Calculated properties

We ran r2SCAN on Be4SiN4 (space group P63mc) and found that its density is 2.95 g/cm³, its energy above competing phases is 116 meV/atom and its cohesive energy is 5.52 eV/atom.
We ran r2SCAN on PtTl2 (space group I4/mcm) and found that its density is 14.80 g/cm³, its energy above competing phases is 25 meV/atom, its cohesive energy is 3.39 eV/atom and its states at Fermi level is 0.36 per eV per atom.